Calculated properties

| formula | symmetry | functional | result |
|---|---|---|---|
| orthorhombic CdMg2S2Se | Cmc21 | DFT-HSE06 | computed smallest direct gap 3.418 eV |
| tetragonal IrTi2V2 | I4/mmm | DFT-r2SCAN | resistivity from phonons at 300 K (in the basal plane) 29.86 μΩ cm; resistivity from phonons at 300 K (along c) 95.51 μΩ cm; electron-phonon coupling constant λ 0.680; electrons' mean free path at 300 K 2.843 nm |